[r²SCAN] CsAgZrSeS2 (space group P21/m): modulus of rigidity = 19 GPa, Young modulus = 49 GPa
[r²SCAN] Nb16N17 (space group Pmm2, #25): modulus of rigidity = 208 GPa, Young modulus = 509 GPa
[r²SCAN] Be3Au4Ir2 (space group I4/mmm, #139): modulus of rigidity = 55 GPa, Young modulus = 150 GPa
[r2SCAN+rVV10] Au2Pd2Ni (space group I4/mmm, #139): modulus of rigidity = 45 GPa, Young modulus = 126 GPa
[r2SCAN+rVV10] PaCu3Te4 (space group P-43m, #215): modulus of rigidity = 15 GPa, Young modulus = 39 GPa
[r²SCAN] Mg4ZnO5 (space group P-1): modulus of rigidity = 119 GPa, Young modulus = 290 GPa
[r²SCAN] NaAg3O4 (space group P21/c): modulus of rigidity = 25 GPa, Young modulus = 68 GPa
[r²SCAN] Cu13NiO8 (space group Cm): modulus of rigidity = 8 GPa, Young modulus = 24 GPa
[r²SCAN] Al2Ru3Sc (space group Cmmm, #65): modulus of rigidity = 82 GPa, Young modulus = 214 GPa
[r²SCAN] Ni12Co17 (space group I-43m, #217): modulus of rigidity = 63 GPa, Young modulus = 172 GPa
[r2SCAN+rVV10] AlCaGeN3 (space group P2_1, #4): modulus of rigidity = 84 GPa, Young modulus = 216 GPa
[r²SCAN] Ru4YNa2P4 (space group I4/mmm, #139): modulus of rigidity = 58 GPa, Young modulus = 145 GPa
[r²SCAN] CrTi4C5 (space group I4/m, #87): modulus of rigidity = 179 GPa, Young modulus = 435 GPa
[r²SCAN] Ir2La2CsSi8 (space group Cmmm, #65): modulus of rigidity = 34 GPa, Young modulus = 85 GPa
[r2SCAN+rVV10] BeWH4CO4 (space group P6_3mc, #186): modulus of rigidity = 33 GPa, Young modulus = 90 GPa
[r²SCAN] Ni12TaTi3 (space group Im-3m, #229): modulus of rigidity = 87 GPa, Young modulus = 231 GPa